formula  space group  method  shear modulus [GPa]  Young's modulus [GPa]
beta-yttrium(III) fluoride  -  r2SCAN  55  145
Fe₃Rh₂Ir₃  P4/mmm, #123  r2SCAN  124  321
Tl₂Sb₂O(AsO₄)₂  P2₁/c, #14  r2SCAN  11  26
VP2O6  C2/c  r²SCAN+U  55  137
BiSb₃SiTe₃  C2/m, #12  r²SCAN+rVV10  13  34
Gd₂AsO₂  Cmce, #64  r2SCAN  26  69
Th₂Te₅  Cmcm, #63  r²SCAN+D4  16  42
Pb₄MgS₅  R3̄m, #166  r²SCAN+rVV10  32  82
GdCuO₂  P6₃/mmc, #194  r2SCAN  32  89
Ti₅NbC₆  C2/m, #12  r2SCAN  204  490
Y₂ZrN₃  C2/m, #12  r2SCAN  147  354
Rb₃Cu₅Se₅  C222₁, #20  r²SCAN+rVV10  13  34
NaSbSe₂  R3̄m, #166  r²SCAN+rVV10  26  65
Tb₄YN₃  P6₃/mmc, #194  r2SCAN  57  142
Ta₉WRe₃Ru₂  I4mm, #107  r2SCAN  115  301
triclinic tungstia  P1̄, #2  r2SCAN  44  97
MoTc₂Ga  Fm3̄m, #225  PBEsol  82  222
MgZn₇Se₈  F4̄3m, #216  r2SCAN  28  72
ZnIn2SeS3  P2/m  r²SCAN+rVV10  21  54
Sr9W4O21  R-3c  r2SCAN  42  108
Ag2AuCrS4  Pbam  r2SCAN  23  60
NH4ZnF3  P-4m2  r²SCAN+rVV10  40  103
Ta₂OsIrSi₂  Pmc2₁, #26  r2SCAN  127  330
HgV₂O₆ (mercury(II) metavanadate)  C2/m, #12  r2SCAN  22  51